ordered Hf0.5Zr0.5O2 (P-1), substitutional platinum on the zirconium site (Pt_{Zr}), an ordered alloy / r2SCAN / net atomic charge of Pt from Bader analysis, defect charge state +1 1.81 e / net atomic charge of Pt from Bader analysis, defect charge state 0 1.64 e / net atomic charge of Pt from Bader analysis, defect charge state -2 0.89 e / net atomic charge of Pt from Bader analysis, defect charge state -4 0.00 e